PBEsol ΔSCF on r2SCAN+rVV10 geometries gives a Ru atom (bonded to 6 C, and to 2 Ru and 2 Al of the surface) of intact adsorbed RuCp2 on clean RuAl(110) surface (surface coverage 1.00 nm⁻²) (remark: its lab check passed, but had no case like this; partly dissociated, with a bond stretched by over 18%; at best metastable, as a reacted form is lower; less sure for a transition metal in a compound) a Ru 3d5/2 binding energy shift relative to the substrate peak of 0.96 eV.
r2SCAN ΔSCF on r2SCAN+rVV10 geometries gives a Ru atom (bonded to 8 C, and to 3 Co of the surface) of intact adsorbed (benzene)(1,3-cyclohexadiene)ruthenium on bare Co(0001) slab (surface coverage 1.19 nm⁻²) (remark: not checked against measurements; partly dissociated, with a bond stretched by over 18%; less sure for a transition metal in a compound) a core-level Ru 3d5/2 binding-energy shift (relative to Ru bonded to 10 C in gaseous Ru(C6H6)(chd), after adding the adsorbate-free surface's work function) of -0.49 eV, an initial-state part of the Ru 3d5/2 shift (relative to Ru bonded to 10 C in gaseous Ru(C6H6)(chd), after adding the adsorbate-free surface's work function) of 1.97 eV and a final-state (screening) part of the Ru 3d5/2 shift (relative to Ru bonded to 10 C in gaseous Ru(C6H6)(chd), after adding the adsorbate-free surface's work function) of -2.46 eV.